DFT results

When Cs$_3$K$_2$AuSb$_2$ (R$\bar{3}$m) is calculated with v2-sregTM, the computed band gap is 1.27 eV.